Calculated properties

Crystal, Symmetry, System, Functional, Volume [A^3/atom]
B₃In₂N₅, No. 119, at 4 gigapascals, r²SCAN, 9
Co₃Fe₇, No. 156, -, vdW-DF2, 12